Within PET-OMat-S (machine-learned potential), NbIrAgAl (F$\bar{4}$3m) is found to have a formation energy of -0.27 eV per atom.
Within WC, B19 MoRh (Pmma) is found to have a volume of 14.4 Å³ per atom.
Within DFT (PBEsol), CuBO$_{2}$ (C2/m) is found to have a formation energy of -1.56 eV per atom.
Within hybrid DFT (HSE06), Ta$_{2}$Nb$_{2}$CN (P3m1) is found to have a volume of 13.6 Å³ per atom.